First-principles data

r2SCAN meta-GGA run on low-density a-InGaZnO4 (ρ = 5.53 g/cm³), Ga atom (bonded to 4 O; 3.09 Å from the defect) at an O vacancy holding two H (charge 0; as two H on metals; the missing O was bonded to 3 In and 1 Ga; nearest metals Ga at 1.9 Å, In at 2.3 Å, In at 2.4 Å, In at 2.8 Å and Zn at 3.3 Å) (remark: such values missed their lab check; a learned potential made the glass; includes a lasting rearrangement of the glass) finished: ⁷¹Ga quadrupolar coupling constant C_Q = 24.9 MHz, EFG asymmetry parameter η = 0.12
HSE06 ΔSCF on r2SCAN geometries run on wurtzite AlN (P63mc), Y on Al's site next to interstitial N, charge +3, atom: Al with 6 N at 1.82 to 2.33 Å and 1 Al at 2.63 Å, 2.3 Å from the defect (remark: such values missed their lab check, which had only other elements; an unsure alignment) finished: binding-energy shift of the Al 2p photoemission peak from its position in the defect-free material = 2.04 eV
HSE06 ΔSCF on r2SCAN geometries run on cubic diamond (C), complex formed by substitutional oxygen and substitutional tin, charge +2, atom: Sn with 6 C at 1.87 to 2.57 Å and 1 O at 1.93 Å, part of the defect (remark: such values missed their lab check, which had only other elements; one k-point can split like atoms by about 0.3 eV) finished: ΔE_B(Sn 3d) relative to Sn_C (q = 0) = 2.86 eV
r2SCAN on HSE06 geometries run on cubic GaAs, zirconium at the gallium position, charge 0, spin 1/2, about D2 symmetry, nucleus: Ga with 4 As at 2.45 Å, 8.03 Å from the atom with the most spin, mean of 4 alike (remark: another electronic state than HSE06's) finished: atomic spin population (Voronoi partitioning) = 0.000 electrons
rev-vdW-DF2 run on AlH(N(CH3)2)2 adsorbate on the aluminum-terminated NiAl (100) surface (remark: this method missed its lab check) finished: E_ads (negative if bound) = -3.45 eV, energy of formation from Al(s), CH4(g), NH3(g) and H2(g) = 0.21 eV
rev-vdW-DF2 run on adsorbate-free Pt(111) surface, ordered monolayer of the sulfonic acid C4H10O3S (R-SO3H → RSO3* + ½ H2, R = butyl), 3.75 molecules per square nanometre, with 1 in the computational cell (remark: this kind of calculation missed its lab check) finished: monolayer thickness (top atom of the uncoated surface to top atom of the molecules, excluding H) = 6.5 angstrom
r2SCAN meta-GGA run on ScAl (Pm-3m), freestanding 4.06-nm-thick (110)-oriented thin film, 17-atomic-layer-thick film finished: N(E_F) = 0.405 states/(eV atom)
r2SCAN on r2SCAN+rVV10 geometries run on bare Ir(111), Si atom (bonded to O and 3 C) of intact adsorbed SiMe3(OH), coverage 0.98 per nm² finished: ground-state partial charge on Si from Bader analysis = 2.88 e, Bader charge of Si with the core hole (hole charge included) = 2.18 e, Bader electrons gained by the adsorbate upon core-hole creation (overestimates the charge transfer) = 0.32
optB86b-vdW run on two MoSSe layers sliding from AbA BcB to AbA CaC stacking, the top one Se-Mo-S and the bottom one S-Mo-Se from below, at 2 GPa vertical pressure, sites listed from the bottom up, capitals for anions (remark: not checked against measurements; sensitive to the choice of valence shells) finished: shear domain wall energy (Frenkel-Kontorova model) = 1.191 eV/nm, tensile domain wall energy (Frenkel-Kontorova model) = 1.911 eV/nm, width of a tensile domain wall in the Frenkel–Kontorova model = 4.80 nm
DFT (PBEsol) run on one niobium atom adsorbed on a 1T-phase ZrS2 monolayer (remark: the same calculation in r2SCAN+rVV10 missed its lab check on metal adatoms) finished: energy change on adsorbing an isolated atom on the surface (negative if bound) = -6.318 eV
r2SCAN molecular dynamics run on pristine Si(100) in the p(2×2) buckled-dimer reconstruction after an uptake of 10.2 Cl atoms nm⁻², recoil ejection of Si from the surface, kick along the outward normal to the Si atom and not to its ligands, which has 1 Si-Si and 3 Si-Cl bonds to the surface or its ligands and lies 1.03 Å below the highest atom, 1.18 nm² cell at 0 K, one trajectory after a recoil of 4.316 eV, the departing fragment being the kicked atoms with any ligands that hung on them, less any that have broken away finished: perpendicular kinetic energy of the ejecting fragment, t = 50.89 fs = 0.70 eV
DFT (PBEsol) run on hydroxylated (001)-oriented monoclinic ZrO2 surface with 7.5 × 10¹⁴ bridging OH/cm², band of the O-H stretch of OH bonded to two Zr (3 modes per cell) at the reacting site before the step O-H* + MoO2Cl2 → O-MoO2Cl* + HCl, A_cell = 1.1 nm² finished: bond length averaged over the stretching bonds = 0.972 angstrom
LDA on rescaled PBEsol geometries run on Ti (P63/mmc), open step along [1-100] on the (0001) surface, unreconstructed, one layer high, from the vicinal (1 1 -2 11) surface with terraces 8.0 Å wide, mean of two alternating steps (remark: such dipoles came out smaller than the few measured ones) finished: step dipole moment per repeat unit (positive when it reduces the work function) = 0.701 D
r2SCAN meta-GGA run on BN (F-43m), Be on B's site next to Mg on B's site, in its lowest form at each charge (remark: the pair may not be bound; not checked against measurements) finished: transition level ε(2−/−) measured from the VBM = 1.40 eV, pressure coefficient of the (-1/-2) charge transition level with respect to the valence band edge = 5 meV/GPa, ∂(E_CBM − ε(-1/-2))/∂P = -2 meV/GPa
r2SCAN meta-GGA run on Mo (Im-3m), Ru-Cl complex formed by replacing two Mo atoms with one Ru and one Cl, 108-site cell, d_pair = 3.25 Å, site-to-site distance 3.15 Å, 2 host neighbors in common finished: V_rel(pair) − ΣV_rel(isolated defects) = -0.5 Å³, maximum host-atom displacement = 0.08 angstrom, QTAIM atomic charge q(Ru) = -0.84 e, minimum Ru-Mo distance = 2.67 angstrom, off-center displacement of Ru = 0.13 angstrom, QTAIM atomic charge q(Cl) = -0.80 e
transition-state theory on r2SCAN+rVV10 run on β-phase Si3N4(0001) at coverages of 6.0 NH2 nm⁻² and 6.0 NH nm⁻², reaction N-H* + TiBr4 → N-TiBr3* + HBr (first ligand exchange), lateral cell size 1.50 nm² (remark: this method missed its lab check on barriers; a lower path may exist) finished: base-10 logarithm of the rate constant (in s⁻¹) for surmounting the barrier from an intermediate at 300 °C = 4.9, base-10 logarithm of the rate constant (in s⁻¹) for surmounting the barrier from an intermediate at 400 °C = 6.0
ωB97M-V//r2SCAN+rVV10 run on otherwise uncovered (110) surface of GaAs, reaction CH3* + H* → CH4(g) (recombinative desorption) at two bonded surface atoms (Ga-CH3 and N-H), lateral cell area of 1.35 nm² (remark: r2SCAN+rVV10 missed its lab check on barriers) finished: forward activation energy = 2.26 eV, reverse activation energy from the adsorbed products = 1.48 eV
DD-PBE0 on r2SCAN geometries run on Mo_i in amorphous Na2Si2O5, net charge 0, mean of per-cell minimum-energy sites (remark: not checked against measurements; a learned potential made the glass; this method may prefer other sites) finished: solution energy relative to a free Mo atom = -1.09 eV
r2SCAN molecular dynamics run on rearranged form of bare monoclinic HfO2(001), then modified (O replaced by S: 11.4 per nm²), recoil ejection of HfS from the surface, kick along the outward normal to the group HfS as a whole with ligands that it shared with its neighbours, which has 2 Hf-O, 4 Hf-S and 2 S-Hf bonds to the surface and whose Hf lies 1.36 Å below the highest atom, 1.06 nm² cell at 0 K, one trajectory after a recoil of 19.54 eV finished: vertical displacement of HfS at 301.03 fs = 6.53 angstrom, vertical displacement of HfS at 349.03 fs = 7.02 angstrom
LAK on r2SCAN geometries run on a-In–Ga–Zn–O with cation ratio In:Ga:Zn = 5:1:6, In atom (bonded to 5 O; to 6 O without the defect; 3.36 Å from the defect) at interstitial H (charge -1; as a hydroxyl; nearest metals Ga at 2.4 Å, In at 2.5 Å, Ga at 2.5 Å, Zn at 2.6 Å and Zn at 2.6 Å) (remark: such values missed their lab check, which had only other elements; a learned potential made the glass; it may ionize in a larger cell; metals trap two of the electrons, and in HSE06 such forms are almost never as stable as charge +1; includes a lasting rearrangement of the glass) finished: ¹¹⁵In quadrupolar coupling constant C_Q = 181 MHz
r2SCAN meta-GGA run on RhSi (Pnma), In on Si's site (remark: not checked against measurements) finished: defect formation energy of dissolved In, chemical potentials fixed by bulk In and bulk Si = 1.86 eV
r2SCAN+rVV10 run on free-standing rock-salt (Fm-3m) GaN(100) slab with 8 cation layers, (2×2) surface cell of 36 Å², 2 HF adsorbed per side (remark: not checked against measurements; the film left that phase as it relaxed, and what it became depends on the search) finished: excess stress per surface in the direction of the 5.96 Å cell edge (positive values tensile) = 21.71 N/m, excess in-plane normal force per unit width per face perpendicular to the 5.96 Å cell edge (positive in tension) = -8.71 N/m, abs. excess shear stress (per face, along the 5.96 Å cell axis) = 0.01 N/m
DFT-LDA run on N-doped Pca2₁ HfO2 with N substituting on 3.12% of the anion sublattice and compensating O vacancies on 1.56% of O sites, (001) film at -2% biaxial strain, Hf32O61N2 cell, lowest unconstrained path found for polarization reversal in 32 formula units (remark: not checked against measurements; the path passes a structure below both polar states) finished: polarisation switching barrier = 41.9 meV per formula unit
HISS run on rutile TiO2 (P42/mnm), Ru on Ti's site, net spin 3 μB at charge +1 and 2 μB at charge 0, in a metastable form at charge +1 (remark: depends on the cell's size; this method missed its lab check) finished: transition level ε(0/+) measured from the VBM = 1.82 eV, transition level ε(0/+) measured down from the CBM = 2.33 eV
B3LYP-D4/C-PCM run on third TS in the Ta-O bond-breaking reaction between HF2⁻(aq) and the Ta2O5 model cluster TaO(OH)2-OTaO(OH)2, 2 further explicit waters, etchant at 1 mol/L, a path on which the metal first binds the new group; at this point: Ta-O breaks finished: Ta-O bond distance (bond to the leaving group) = 3.236 angstrom, imaginary frequency (absolute value) = 75 cm⁻¹
HSE06 on r2SCAN geometries run on SiC (P63mc), substitutional C on the Si site at the C core of the vacancy Frank partial, 4H polytype, b = 1/4[0001], u = ⟨11-20⟩, stacking-fault plane (0001), lowest-energy core model found, linear defect density 1 per 12.3 Å (remark: not checked against measurements) finished: most stable charge state at the dislocation core with the Fermi level at mid-gap = 0.00 e, most stable charge state in the bulk with the Fermi level at mid-gap = 0.00 e, Fermi level above the bulk VBM at which the defect at the core changes between charge states +2 and +1 = 1.14 eV, Fermi level above the bulk VBM at which the defect at the core changes between charge states +1 and 0 = 1.22 eV
HSE06 on r2SCAN geometries run on AlN:B (P63mc, [B] = 1.3×10²¹ cm⁻³, 2.78% of Al sites), periodically doped with neutral impurities, r2SCAN cell parameters from before doping, excluding SOC (remark: not checked against measurements) finished: doped-to-undoped conduction band velocity ratio at the filling level for one electron per dopant, corrected for supercell band folding = 0.90, spectral weight retained by the unfolded CB at the energy that one electron per dopant would fill it to = 86 %, B-derived fraction of the conduction band (CB) at the nominal Fermi level for one electron per impurity = 4.5 %, projected weight of the undoped conduction band on the atom to be replaced, at the level one electron per dopant would reach = 1.8 %
transition-state theory on rev-vdW-DF2//r2SCAN+rVV10 run on hydroxylated α-Al2O3(0001) with 15.3 bridging OH per nm², reaction O-H* + (O)2Ta(NMe2)3* → (O)3Ta(NMe2)2* + HNMe2 (later ligand exchange; following O-H* + Ta(NMe2)5 → O-Ta(NMe2)4* + HNMe2 and then O-H* + O-Ta(NMe2)4* → (O)2Ta(NMe2)3* + HNMe2; the grafted Ta is bonded to two O and one OH of the surface), lateral cell size 1.37 nm² (remark: r2SCAN+rVV10 missed its lab check on barriers; the products lie above the transition state) finished: log₁₀ k at 100 °C (barrier crossing, k in s⁻¹) = 8.7, log₁₀ k at 200 °C (barrier crossing, k in s⁻¹) = 9.5, log₁₀ k at 300 °C (barrier crossing, k in s⁻¹) = 10.0, log₁₀ k at 400 °C (barrier crossing, k in s⁻¹) = 10.4
HSE06 hybrid DFT run on C-type Y2O3, complex formed by aluminum at the yttrium position and hafnium at the yttrium position, charge 0, spin 1/2, on the Y site with 6 O at a mean 2.28 Å and the Y site with 6 O at a mean 2.28 Å, about C1 symmetry, nucleus: Hf with 6 O at 2.00 to 2.20 Å, part of the defect, 5.19 Å from the atom with the most spin (remark: hardly checked against measurements for such a metal; the isotropic part lacks core polarization) finished: ¹⁷⁷Hf isotropic hyperfine parameter a_iso = 13.3 MHz, ¹⁷⁷Hf anisotropic hyperfine parameter b (A∥ = a + 2b) = 0.18 MHz
optB88-vdW//rev-vdW-DF2 run on reaction Ru(C6H6)(chd)(g) + 8 O3(g) → Ru(s) + 12 CO2(g) + 7 H2(g), chd: 1,3-cyclohexadiene (remark: this method missed its lab check, putting depositions too far uphill) finished: reaction energy without zero-point or thermal corrections = -59.42 eV, reaction free energy ΔG(T = 200 °C, p_i = 1 bar for each gas) = -66.37 eV, reaction free energy ΔG(T = 300 °C, p_i = 1 bar for each gas) = -67.64 eV, reaction free energy ΔG(T = 400 °C, p_i = 1 bar for each gas) = -68.91 eV
PBEsol ΔSCF on r2SCAN+rVV10 geometries run on bare Ni(111) slab, surface Ni atom (bonded to 9 Ni, and to C of the adsorbate; 0.1 Å above the adsorbate-free surface's top heavy atom) beside the adsorbed product of the step ZnEt2 → ZnEt* + Et*, adsorbed at an areal density of 1.20/nm² (remark: its lab check passed, but had no case like this; its calibration, in a metal, may not carry over; the product may have lower forms; about the mean of a spin-split line) finished: Ni 2p3/2 BE (vs. E_F, one-point calibration to experiment) = 852.03 eV
r2SCAN ΔSCF on r2SCAN+rVV10 geometries run on bare Ge(100), with buckled dimers (p(2×2)), surface Ge atom (bonded to 3 Ge, and to Si of the adsorbate; 0.4 Å below the adsorbate-free surface's top heavy atom) beside reacted SiH3Cl (split into SiH3 (on Ge) and Cl (on Ge)), coverage 0.78 per nm² (remark: its lab check passed, but had no case like this; a 3p hole stands in for the 3d one; other products may be lower) finished: Ge 3d5/2 BE (vs. E_vac of the adsorbate-free surface, one-point calibration to experiment) = 33.83 eV, ΔBE(Ge 3d5/2) vs. the substrate peak = 0.03 eV, initial-state part of BE(Ge 3d5/2) − BE(substrate Ge 3d5/2) = -0.07 eV, final-state (screening) contribution to the Ge 3d5/2 binding energy shift from the substrate line = 0.10 eV